Simulation summary

Formula & Space group & Case & Functional & Computed band gap [eV] \\
\hline
Hf$_3$TiP$_4$ & No. 156 & pressure: 2.5 GPa & r2SCAN-L & 0.00 \\